At the ωB97M-V/SMD//B3LYP-D4 level, the third intermediate in the aqueous cleavage of the Si-N bond of Si(OSiH3)(NH2)2-NHSiH3 (a cluster model of silicon oxynitride) by HF2⁻ with NH4⁺ (3 further explicit waters, etchant at 1 mol/L, its parts already together, associative path; at this point: adduct) shows a Wiberg bond order between the central Si and the leaving N of 0.63, an intrinsic atomic orbital partial charge on the central silicon atom of 1.83 e and a charge of the departing N atom in the intrinsic atomic orbital basis of -1.17 e.
According to ωB97M-V/SMD//B3LYP-D4, the third transition state in the aqueous cleavage of the Si-N bond of SiF2-NH in the ring SiF2NH(SiH2NH)3 (a cluster model of silicon nitride) by HF (3 further explicit waters, etchant at 1 mol/L, associative path; at this point: Si-O forms) has a Wiberg bond order between the central Si and the leaving N of 0.49, an intrinsic atomic orbital partial charge on the central silicon atom of 1.91 e, a charge of the departing N atom in the intrinsic atomic orbital basis of -0.95 e and a bond order (Wiberg) of the nascent Si–O bond of 0.15.